Calculated properties

Compound, Symmetry, System, Functional, Remark, Result
SiO2, P3121, "α-quartz structure, in biaxial tension in (10-10), equal strains in the plane, free along its normal", r2SCAN, -, E_strain at 14% biaxial strain 233.3 meV per atom; E_strain at 16% biaxial strain 315.1 meV per atom; E_strain at 18% biaxial strain 407.6 meV per atom; E_strain at 20% biaxial strain 509.8 meV per atom; E_strain at 22% biaxial strain 620.4 meV per atom; E_strain at 22.5% biaxial strain 649.1 meV per atom
surface-bound CH3C(CH2)CH3 on aluminum-terminated θ-CuAl2(001), -, -, rev-vdW-DF2, this method missed its lab check, adsorbate binding energy (negative = attractive) -0.97 eV; E_form using CH4 gas and H2 gas as references 2.32 eV
hydroxylated m-ZrO2(-111) with 4.5 bridging OH groups per nm², -, "reaction O-H* + O-Hf(NEtMe)3* → (O)2Hf(NEtMe)2* + HNEtMe (later ligand exchange; following O-H* + Hf(NEtMe)4 → O-Hf(NEtMe)3* + HNEtMe; the grafted Hf is bonded to two O of the surface), 1.33 nm² cell", r2SCAN+rVV10, other bonds change too, "ΔE_ZPE of the reaction, with the products at infinite separation 0.00 eV"
substitutional S on the Ge site in a freestanding puckered GeS monolayer, -, -, dielectric-dependent range-separated hybrid r2SCAN, a charge is only barely stable, stable charge state at midgap Fermi level 0.00 e; upper end of the range of stable charges 2 e; most negative thermodynamically stable charge -2 e
"aqueous conversion of [MoO3(C2O4)]²⁻ (distorted trigonal bipyramidal, singlet, ligand bound by 2 carboxyl O) to [MoO3(C2O4)(H2O)]²⁻ (octahedral, singlet, ligand bound by 2 carboxyl O)", -, "balanced by liquid water; ligand, in any protonation state: oxalate", ωB97M-V/SMD//B3LYP-D4 with no outer waters, not checked against measurements, ΔG° at 25 °C 7.6 kJ/mol
3C-SiC, F-43m, "P_Si center, charge +1, no free-carrier scattering, 1e20 defects/cm³", r2SCAN + T-matrix and Boltzmann transport, this method missed its lab check on dopants that give free carriers, mean phonon-defect scattering rate at 2 THz (mass perturbation only) 0.00071 ns⁻¹; mean phonon-defect scattering rate at 3 THz (mass perturbation only) 0.0039 ns⁻¹; mean phonon-defect scattering rate at 4 THz (mass perturbation only) 0.014 ns⁻¹; mean phonon-defect scattering rate at 6 THz (mass perturbation only) 0.10 ns⁻¹; mean phonon-defect scattering rate at 8 THz (mass perturbation only) 0.64 ns⁻¹; mean phonon-defect scattering rate at 12 THz (mass perturbation only) 2.2 ns⁻¹
amorphous HfO2 with 6.7 F per nm², -, "reaction Hf* + 4 F* + HI(g) → Hf vacancy + HfF3I(g) + HF(g) at a top Hf atom (originally bonded to 5 F and 1 O), 1.19 nm² cell", r2SCAN+rVV10, "this method missed its lab check on which materials etch; one patch of a glass that a learned potential made; the surface is metastable, as it has a lower form", "overall reaction energy, normalized per atom removed 4.63 eV"
Si3Ge (P-4m2) with a substitutional B concentration of 7.5×10²⁰/cm³ (2.08% of Si lattice sites), -, "ordered alloy, periodic array of neutral dopants, site beside 4 Si, at the undoped r2SCAN lattice, site symmetry -42m, no spin-orbit coupling", r2SCAN, "not checked against measurements; another form is close in energy, and other methods may prefer it", "dopant-induced VB edge shift (host-core reference) 0.078 eV; VBM spectral weight 99 %; B contribution to the valence band maximum 1.9 %; conduction-band shift ΔEc relative to the undoped crystal, aligned at the host cores 0.030 eV; fraction of spectral weight preserved at the conduction band edge 99 %; B character of the CBM 0.0 %"